Simulation summary

We ran PBEsol on substitutional Hf on the Ge site in rutile germanium(IV) oxide (P4₂/mnm, tetragonal) (uncharged) and found that its d(Hf–O) for the 4 closest O atoms is 2.02 Å, its Hf–O bond-stretching force constant (4 nearest O neighbours) is 10.3 eV/Å², its distance from Hf to each of its 5th through 6th closest O neighbors is 2.03 Å and its Hf–O stretching force constant for the 5th to 6th nearest O atoms is 9.1 eV/Å².
When Al,F-codoped t-HfO₂ (P42/nmc) with 6.25% Al on the cation sublattice and 3.12% F on the anion sublattice (0 GPa, Hf₃₀Al₂O₆₂F₂ quasirandom supercell, single configuration) is calculated with HSE06 on r²SCAN+rVV10 geometries (remark: not checked against measurements), the theoretical bandgap energy (counting any defect levels) is 6.17 eV.
When an O atom (neighbours In at 2.12 Å (which has 5 O), In at 2.24 Å (6 O), In at 2.26 Å (5 O), In at 2.30 Å (6 O); 6.18 Å from the defect) at an O vacancy holding one H (charge 0; as H on metal; the missing O was bonded to 2 In and 2 Zn; nearest metals In at 2.0 Å, Zn at 2.1 Å, In at 2.2 Å, Zn at 2.3 Å and Zn at 3.0 Å) in amorphous InZnO_x (In/Zn = 1/1) is calculated with LAK on r²SCAN geometries (remark: a learned potential made the glass; it may ionize in a larger cell; this form is never the stable one in HSE06), the s-like net spin within the atom's PAW radius is 0.006 electrons and the np↑ − np↓ within the atomic PAW sphere is 0.062 electrons.
When the dissociation of adsorbed CH₃CO into adsorbed CH₃C and O on Ru(10-11) is calculated with rev-vdW-DF2 (remark: this method missed its lab check), the ETS − EIS, with the adsorbed reactant as initial state is 0.52 eV.
We ran vdW-DF2 on SiH2(NMe2)2 adsorbed on bare NiAl(110) (coverage 1.08 per nm², intact) (remark: the same calculation in r2SCAN+rVV10 missed its lab check) and found that its adsorbate binding energy Eb (more negative = stronger binding) is -0.44 eV.
We ran r2SCAN on O vacancy in the vicinity of the a-InGaZnO₄/a-Al₂O₃ interface (1.2 Å deep in a-Al₂O₃, measured from interface 1) (remark: one site in one model; a metastable level in HSE06; includes a wider rearrangement of the stack; the same calculation in HSE06 missed its lab check) and found that its defect level (+1/0) above EV of a-InGaZnO₄ is 1.51 eV.
We ran r²SCAN+rVV10 on rev-vdW-DF2 geometries on one Mg atom on free-standing pristine monolayer 1H-TaS2 (remark: this method missed its lab check; noisy, as this method makes the sheet falsely magnetic) and found that its E_bind at the most favourable binding site, free-atom reference, positive when bound is 2.67 eV and its energy at the top of the pass-through barrier, relative to the atom far from the sheet is 1.80 eV.
We ran r2SCAN on substitutional Nb on the Si site in zirconium(IV) silicate (I4₁/amd, tetragonal) (remark: the spin is unsure) and found that its unpaired electron count at charge +1 is 0.0, its unpaired electron count at charge 0 is 1, its unpaired electron count at charge -1 is 2, its μ_Nb in the PAW sphere at defect charge state q = 0 is 0.65 Bohr magnetons and its μ_Nb in the PAW sphere at defect charge state q = -1 is 1.23 Bohr magnetons.
We ran DD-r²SCAN on substitutional F on the O site neighboring H at an interstitial site in B1 magnesium monoxide (ground-state configuration in each charge state) (remark: the pair may not be bound; not checked against measurements) and found that its trace of the relaxation volume tensor for q = +2, EF at the VBM is 7.6 Å³, its relaxation volume at charge +2, Fermi level at the bottom of the conduction band is 28.4 Å³, its min. slope of formation energy vs. (001) biaxial tensile strain across orientational variants of the defect, q = +2, EF = VBM is -124 meV/%, its (dE_f/dε_∥)_max over orientations, (001) biaxial strain, tension positive, q = +2, EF = E_VBM is -119 meV/%, its lowest slope of formation energy vs. tensile strain among defect orientations, uniaxial stress along [110], charge +2, Fermi level at the valence band maximum is -78 meV/% and its maximum strain derivative of the defect formation energy over orientations, uniaxial tension along [110], charge state +2, Fermi level at the VBM is -36 meV/%.
We ran RPBE on chlorine diffusing along a symmetric Σ3 (112)[1-10] tilt grain boundary in BCC molybdenum (remark: the same calculation in r2SCAN missed its lab check) and found that its E_seg relative to the most stable bulk Mo site (negative = bound) is -0.55 eV.
When an O atom (bonded to 3 In and 1 Zn; 2.75 Å from the defect) at an O vacancy (charge +2; the missing O was bonded to 2 In and 1 Ga; nearest metals In at 2.0 Å, In at 2.2 Å, Ga at 2.3 Å, In at 3.6 Å and Zn at 3.8 Å) in a-InGaZnO (In:Ga:Zn = 10:1:1) is calculated with r2SCAN (remark: such values missed their lab check; a learned potential made the glass; includes a lasting rearrangement of the glass), the ¹⁷O quadrupolar coupling constant C_Q is 1.24 MHz and the quadrupolar asymmetry parameter ηQ is 0.74.
We ran ωB97M-V//ωB97X-D3(BJ) on ion-pair production in the gas phase (e + RhCl₂(NH₂) → RhCl(NH₂)⁺ + Cl⁻ + e) (remark: not checked against measurements; a ground state's spin is unsure) and found that its thermochemical threshold at 0 K is 7.86 eV.